First-principles data

The band of the rock of CH3 bonded to C (mixed with the twist of CH2 bonded to C and Ga; bend of OH bonded to Ga and Hf; 4 modes per cell) at the reacting site after the step O-H* + GaEt3 → O-GaEt2* + C2H6 on hydroxylated (-111) surface of monoclinic HfO2 with 2.3 terminal OH/nm² and 2.3 bridging OH/nm² (in-plane cell area of 1.3 nm²) was studied in r2SCAN+rVV10 (remark: not checked against measurements; the product may have lower forms), where its absolute IR intensity A per cell (E-field perpendicular to the surface) equals 31 km/mol.
Within rev-vdW-DF2, the band of the Si-O stretch of OH bonded to Si (mixed with the motion of the slab's own bonds; the lower in wavenumber of 2 such; 3 modes per cell) at the reacting site after the step O-SiMe3* + MoO2Cl2 → O-MoO2Cl* + SiMe3Cl (earlier: SiMe3(NMe2) binds at O-H and loses NMe2 as HNMe2) on α-cristobalite SiO2(101) surface with 4.9 single silanol groups per nm² (in-plane cell area of 1.6 nm²) (remark: not checked against measurements; the product may have lower forms) is found to have an absolute IR intensity A per cell (E-field perpendicular to the surface) of 170 km/mol.
The band of the scissor of NH2 bonded to Si (2 modes per cell) at the reacting site before the step N-H* + SiMe3Cl → N-SiMe2Cl* + CH4 on β-Si3N4(0001) with NH2 and NH coverages of 6.0 and 6.0 nm⁻² (in-plane cell area of 1.5 nm²) was studied in GGA-PBEsol (remark: not checked against measurements; rough, from few k-points), where its sum of the two in-plane components of the infrared intensity per cell equals 14 km/mol.
Within r2SCAN+rVV10, the band of the symmetric Si-H stretch of SiH3 bonded to Si (one mode per cell) at the reacting site after the step Si2H6(g) → Si2H5* + H* (at the two atoms of one dimer (bare Si and bare Ge)) on H/Si(001)-(2×1) (fully covered apart from the reacting sites) (in-plane cell area of 2.4 nm²) (remark: not checked against measurements; the product may have lower forms) is found to have an absolute IR intensity A per cell (E-field perpendicular to the surface) of 0.1 km/mol.
The band of the bend of OH bonded to Ga and In (the 2nd highest in wavenumber of 4 such; one mode per cell) at the reacting site before the step O-H* + MoO2Cl2 → O-MoO2Cl* + HCl on amorphous InGaZnO4 surface carrying 6.9 × 10¹⁴ OH/cm² (in-plane cell area of 1.2 nm²) was studied in GGA-PBEsol (remark: not checked against measurements; one small patch, and a learned potential made the glass; rough, from few k-points), where its sum of the two in-plane components of the infrared intensity per cell equals 140 km/mol.